crystal; space group; case; theory; remark; result
HgZnSeTe; R3m; Ga substituting for Zn, 1 in 7; PW91; doubtful: the moment doesn't fit the electron count, so bands are partly filled on this k-mesh; "net spin moment of the cell 0.772 μB; largest spin moment on one atom 0.177 μB"
Mg6LuSc intermetallic; P-6m2, no. 187; neutral v_Mg center (site 1 of 2), 24-atom cell, from the pure elements; revPBE; doubtful: it includes the strain energy of another functional's geometry; formation energy 1.4 eV
α-quartz GeO2(0001) surface; -; 11.4 Å film; HSEsol; -; electron affinity 4.2 eV
In4PAs3; Cm, no. 8; -; DFT (r2SCAN); -; "theoretical widest gap near the Fermi level 0.302 eV; theoretical gap between filled and empty levels 0.302 eV"